We ran HSE06 on r²SCAN geometries on an In atom (bonded to 6 O; 3.73 Å from the defect) at an O vacancy (charge +2; the missing O was bonded to 1 Ga and 2 Zn; nearest metals Zn at 2.0 Å, Zn at 2.0 Å, Ga at 2.6 Å, Ga at 2.9 Å and In at 3.7 Å) in amorphous InGaZnO4 (remark: such values missed their lab check, which had only other elements; a learned potential made the glass; includes a lasting rearrangement of the glass) and found that its C_Q(¹¹⁵In) is -320 MHz.
When an In atom (bonded to 5 O at 2.14 to 2.21 Å) in amorphous indium gallium zinc oxide with an atomic ratio of In:Ga:Zn = 10:1:1 (quenched sample no. 4, free of defects) is calculated with LAK on r²SCAN geometries (remark: such values missed their lab check, which had only other elements; a learned potential made the glass), the C_Q(¹¹⁵In) is 177 MHz.
We ran LAK on r²SCAN geometries on an In atom (bonded to 5 O and 1 H; to 6 O without the defect; 2.14 Å from the defect) at an O vacancy holding one H (charge +1; as H on metal; the missing O was bonded to 4 In; nearest metals In at 2.1 Å, In at 2.3 Å, In at 2.3 Å, In at 2.5 Å and Ga at 3.5 Å) in amorphous indium gallium zinc oxide with an atomic ratio of In:Ga:Zn = 3:1:2 (remark: such values missed their lab check, which had only other elements; a learned potential made the glass) and found that its C_Q(¹¹⁵In) is -96 MHz.
We ran LAK on r²SCAN geometries on an In atom (bonded to 6 O and 1 H; to 6 O without the defect; 2.08 Å from the defect) at interstitial H (charge -1; as H on metal; nearest metals Zn at 1.9 Å, In at 1.9 Å, In at 2.1 Å, In at 3.2 Å and In at 3.3 Å) in amorphous In-Ga-Zn oxide (In:Ga:Zn = 2:2:1) (remark: such values missed their lab check, which had only other elements; a learned potential made the glass; usually not the lowest form at this charge; the sign means little, as η is near 1) and found that its C_Q(¹¹⁵In) is -126 MHz.
We ran HSE06 on r²SCAN geometries on an In atom (bonded to 5 O; 3.59 Å from the defect) at interstitial H (charge -1; as a hydroxyl; nearest metals Zn at 2.3 Å, Zn at 2.5 Å, Zn at 2.6 Å, In at 2.9 Å and Zn at 2.9 Å) in amorphous In-Ga-Zn oxide (In:Ga:Zn = 1:1:2) (remark: such values missed their lab check, which had only other elements; a learned potential made the glass; it may ionize in a larger cell; metals trap two of the electrons, and in HSE06 such forms are almost never as stable as charge +1; includes a lasting rearrangement of the glass) and found that its C_Q(¹¹⁵In) is 245 MHz.
We ran LAK on r²SCAN geometries on an In atom (bonded to 6 O; 3.94 Å from the defect) at interstitial H (charge +1; as a hydroxyl; nearest metals In at 2.4 Å, In at 2.8 Å, Zn at 2.8 Å, In at 2.8 Å and In at 2.9 Å) in amorphous indium gallium zinc oxide with an atomic ratio of In:Ga:Zn = 3:1:1 (remark: such values missed their lab check, which had only other elements; a learned potential made the glass) and found that its C_Q(¹¹⁵In) is -166 MHz.
When an In atom (bonded to 5 O at 2.04 to 2.40 Å) in amorphous indium gallium zinc oxide with an atomic ratio of In:Ga:Zn = 4:2:3 (quenched sample no. 4, free of defects) is calculated with r²SCAN with semicore states (remark: such values missed their lab check, which had only other elements; a learned potential made the glass), the C_Q(¹¹⁵In) is 268 MHz.
When an In atom (bonded to 6 O; 3.83 Å from the defect) at interstitial H (charge -1; as H on metal; nearest metals In at 1.8 Å, Ga at 2.1 Å, In at 2.3 Å, Ga at 3.3 Å and In at 3.4 Å) in amorphous oxide of In and Ga in the atomic ratio 1:1 is calculated with DFT (r2SCAN) (remark: such values missed their lab check, which had only other elements; a learned potential made the glass; usually not the lowest form at this charge), the C_Q(¹¹⁵In) is -261 MHz and the η_Q is 0.56.
We ran HSE06 on r²SCAN geometries on an In atom (bonded to 5 O and 1 H; to 5 O without the defect; 2.29 Å from the defect) at interstitial H (charge -1; as H on metal; nearest metals In at 1.8 Å, In at 2.3 Å, In at 2.4 Å, Zn at 2.7 Å and In at 3.4 Å) in amorphous indium gallium zinc oxide with an atomic ratio of In:Ga:Zn = 5:1:3 (remark: such values missed their lab check, which had only other elements; a learned potential made the glass; usually not the lowest form at this charge; includes a lasting rearrangement of the glass) and found that its C_Q(¹¹⁵In) is 229 MHz.
We ran DFT (r2SCAN) on an In atom (bonded to 6 O; to 5 O without the defect; 3.33 Å from the defect) at interstitial H (charge -1; as H on metal; nearest metals Zn at 1.7 Å, Zn at 1.7 Å, Zn at 1.8 Å, In at 2.9 Å and Zn at 3.3 Å) in amorphous indium gallium zinc oxide with an atomic ratio of In:Ga:Zn = 5:1:6 (remark: such values missed their lab check, which had only other elements; a learned potential made the glass; usually not the lowest form at this charge; includes a lasting rearrangement of the glass) and found that its C_Q(¹¹⁵In) is -351 MHz and its η_Q is 0.34.
We ran LAK on r²SCAN geometries on an In atom (bonded to 5 O; 2.54 Å from the defect) at interstitial H (charge -1; as a hydroxyl; nearest metals Zn at 2.3 Å, In at 2.5 Å, Ga at 2.6 Å, In at 2.8 Å and In at 3.4 Å) in amorphous In-Ga-Zn oxide (In:Ga:Zn = 3:2:1) (remark: such values missed their lab check, which had only other elements; a learned potential made the glass; it may ionize in a larger cell; metals trap two of the electrons, and in HSE06 such forms are almost never as stable as charge +1) and found that its C_Q(¹¹⁵In) is -134 MHz.
We ran HSE06 on r²SCAN geometries on an In atom (bonded to 5 O at 2.02 to 2.18 Å) in amorphous In-Zn oxide (In:Zn = 1:1) (defect-free, quenched sample 1) (remark: such values missed their lab check, which had only other elements; a learned potential made the glass) and found that its C_Q(¹¹⁵In) is 155 MHz.
We ran LAK on r²SCAN geometries on an In atom (neighbours O at 2.03, 2.06, 2.23, 2.29, 2.31 and 2.35 Å; nearest metal Zn at 2.99 Å; 2.68 Å from the defect) at interstitial H (charge +1; as a hydroxyl; nearest metals In at 2.7 Å, In at 2.7 Å, In at 2.8 Å, In at 3.2 Å and Ga at 3.4 Å) in amorphous indium gallium zinc oxide with an atomic ratio of In:Ga:Zn = 2:1:1 (remark: such values missed their lab check, which had only other elements; a learned potential made the glass) and found that its C_Q(¹¹⁵In) is -264 MHz and its η_Q is 0.87.
We ran HSE06 on r²SCAN geometries on an In atom (bonded to 5 O; 2.80 Å from the defect) at interstitial H (charge -1; as a hydroxyl; nearest metals Zn at 2.4 Å, Zn at 2.4 Å, Zn at 2.6 Å, Ga at 2.7 Å and Ga at 2.8 Å) in amorphous indium gallium zinc oxide with an atomic ratio of In:Ga:Zn = 1:3:6 (remark: such values missed their lab check, which had only other elements; a learned potential made the glass; metals trap two of the electrons, and in HSE06 such forms are almost never as stable as charge +1; includes a lasting rearrangement of the glass) and found that its C_Q(¹¹⁵In) is 142 MHz.
We ran LAK on r²SCAN geometries on an In atom (with a share of the trapped electrons; neighbours O at 2.08, 2.15 and 2.16 Å; nearest metal Zn at 2.74 Å; 1.78 Å from the defect) at an O vacancy holding one H (charge -1; as H on metal; the missing O was bonded to 1 In and 2 Ga; nearest metals Zn at 1.7 Å, In at 1.8 Å, In at 2.3 Å, In at 2.4 Å and Ga at 3.5 Å) in amorphous indium gallium zinc oxide with an atomic ratio of In:Ga:Zn = 4:1:1 (remark: such values missed their lab check, which had only other elements; a learned potential made the glass; metals trap two of the electrons, and in HSE06 such forms are almost never as stable as charge +1) and found that its C_Q(¹¹⁵In) is -314 MHz and its η_Q is 0.51.
We ran DFT (r2SCAN) on an In atom (bonded to 5 O; 2.67 Å from the defect) at an O vacancy (charge +2; the missing O was bonded to 4 In; nearest metals In at 2.3 Å, In at 2.5 Å, In at 2.6 Å, In at 2.7 Å and Zn at 3.2 Å) in amorphous oxide of In and Zn in the atomic ratio 5:1 (remark: such values missed their lab check, which had only other elements; a learned potential made the glass) and found that its C_Q(¹¹⁵In) is 311 MHz and its η_Q is 0.36.
We ran DFT (r2SCAN) on an In atom (bonded to 5 O; 2.66 Å from the defect) at interstitial H (charge -1; as a hydroxyl; nearest metals In at 2.3 Å, Zn at 2.4 Å, Zn at 2.6 Å, In at 2.7 Å and Zn at 2.7 Å) in amorphous oxide of In and Zn in the atomic ratio 1:3 (remark: such values missed their lab check, which had only other elements; a learned potential made the glass; it may ionize in a larger cell; metals trap two of the electrons, and in HSE06 such forms are almost never as stable as charge +1) and found that its C_Q(¹¹⁵In) is 264 MHz and its η_Q is 0.54.
When an In atom (bonded to 5 O; 2.86 Å from the defect) at interstitial H (charge +1; as a hydroxyl; nearest metals In at 2.7 Å, In at 2.8 Å, In at 2.9 Å, In at 2.9 Å and In at 3.0 Å) in amorphous In-Ga-Zn oxide (In:Ga:Zn = 2:3:1) is calculated with DFT (r2SCAN) (remark: such values missed their lab check, which had only other elements; a learned potential made the glass), the C_Q(¹¹⁵In) is 320 MHz and the η_Q is 0.29.
When an In atom (bonded to 5 O; 3.16 Å from the defect) at an O vacancy holding one H (charge -1; as H on metal; the missing O was bonded to 3 In and 1 Zn; nearest metals In at 1.8 Å, In at 2.0 Å, Zn at 2.1 Å, In at 3.2 Å and In at 3.4 Å) in amorphous oxide of In and Zn in the atomic ratio 2:1 is calculated with LAK on r²SCAN geometries (remark: such values missed their lab check, which had only other elements; a learned potential made the glass; it may ionize in a larger cell; metals trap two of the electrons, and in HSE06 such forms are almost never as stable as charge +1; includes a lasting rearrangement of the glass; the sign means little, as η is near 1), the C_Q(¹¹⁵In) is -317 MHz.
When an In atom (bonded to 5 O; 3.73 Å from the defect) at an O vacancy holding two H (charge +2; as one H on metal and a hydroxyl; the missing O was bonded to 4 In; nearest metals In at 2.0 Å, In at 2.3 Å, In at 2.4 Å, In at 3.0 Å and In at 3.7 Å) in amorphous In2O3 is calculated with LAK on r²SCAN geometries (remark: such values missed their lab check, which had only other elements; a learned potential made the glass; the sign means little, as η is near 1), the C_Q(¹¹⁵In) is 231 MHz.
When an In atom (bonded to 5 O at 2.07 to 2.29 Å) (the lower in coupling of 2 such) in amorphous In-Ga oxide (In:Ga = 3:1) (defect-free, quenched sample 2) is calculated with HSE06 on r²SCAN geometries (remark: such values missed their lab check, which had only other elements; a learned potential made the glass), the C_Q(¹¹⁵In) is -188 MHz.
When an In atom (bonded to 6 O; 3.59 Å from the defect) at an O vacancy holding two H (charge +2; as one H on metal and a hydroxyl; the missing O was bonded to 1 In, 1 Ga and 2 Zn; nearest metals Zn at 1.8 Å, Zn at 2.0 Å, Ga at 2.2 Å, In at 2.9 Å and Zn at 3.3 Å) in amorphous In-Ga-Zn oxide (In:Ga:Zn = 2:1:2) is calculated with HSE06 on r²SCAN geometries (remark: such values missed their lab check, which had only other elements; a learned potential made the glass; the sign means little, as η is near 1), the C_Q(¹¹⁵In) is 143 MHz.